{"formula": "amorphous SiO2 with 4.1 OH per nm²", "case": "reaction PH2(tBu) → C4H10P* + H* (by P-H scission, with the H going to the surface's O, opening one of the surface's Si-O bonds; PH2(tBu) = (tert-butyl)phosphine), 1.45 nm² cell, gas at 10 Pa", "xc": "transition-state theory on ωB97M-V//r2SCAN+rVV10", "remark": "r2SCAN+rVV10 missed its lab check on sticking probabilities; a lower path may exist; one patch of a glass that a learned potential made; the product can fall back, so it assumes a further step that takes 1 s; the slab has a lower form; with estimated vibrations", "log10 of the site-normalised net rate (s⁻¹) at 150 °C, parallel reactions not considered": -24.6, "log10 of the site-normalised net rate (s⁻¹) at 250 °C, parallel reactions not considered": -20.5, "log10 of the site-normalised net rate (s⁻¹) at 350 °C, parallel reactions not considered": -19.3, "log10 of the site-normalised net rate (s⁻¹) at 450 °C, parallel reactions not considered": -18.6}